First-principles data

Calculations on the (11-1) surface plane of Ag2In2SiSe6 (Cc) with r²SCAN+rVV10 yield a surface energy of 0.4 J m-2. Calculations on the (110) surface of LuRh3B (Pm-3m) with r²SCAN+rVV10 yield a surface energy of 2.6 J m-2. Calculations on the (111) surface plane of Ti2Ta3B6 (Cmmm) with DFT-r2SCAN yield a surface energy of 3.3 J m-2. With DFT-r2SCAN, we obtain for the (221) surface plane of Ta2MnOs (Fm-3m) a surface energy of 2.8 J m-2. With DFT-r2SCAN, we obtain for the (110) surface of CdRuTe4 (P2/m) (remark: perhaps lowered by a distortion) a surface energy of 0.2 J m-2. With DFT-r2SCAN, we obtain for the (210) surface plane of thorium diarsenide (Pnma) a surface energy of 1.0 J m-2. Calculations on the (111) surface plane of RuMo17N36 (Cm) with DFT-r2SCAN (remark: may be polar) yield a surface energy of 2.1 J m-2. Calculations on the (010) surface plane of LaNi2AsN (Cmcm) (spin-paired calculation) with DFT-r2SCAN yield a surface energy of 1.1 J m-2.